DFT results

| Compound | Case | Method | Remark | log10 k_des (k_des in s⁻¹) for the gaseous product at 250 °C |
|---|---|---|---|---|
| amorphous SiO2 surface with an OH density of 4.1 nm⁻² | reaction O-H* + MoCp2H2 → O-MoH(C5H5)2* + H2 (MoCp2H2 = bis(cyclopentadienyl)dihydridomolybdenum), 1.45 nm² periodic slab, gas held at 10 Pa | transition-state theory on ωB97M-V//r2SCAN+rVV10 | not checked against measurements; one patch of a glass that a learned potential made; the reference surface relaxed to a lower form; the slab has a lower form; the surface rearranged as it relaxed | 12.4 |